Simulation summary

theta-Al2O3, F(O) center, q = 0, S = 1/2, 3-fold coordinated O site with a mean Al–O distance of 1.79 Å, approximate Cs symmetry by HSE06 (remark: this charge is never the stable one) -> net unpaired spin on all aluminum atoms combined 0.61 electrons, net unpaired spin on all fluorine atoms combined 0.11 electrons, net unpaired spin on all oxygen atoms combined 0.28 electrons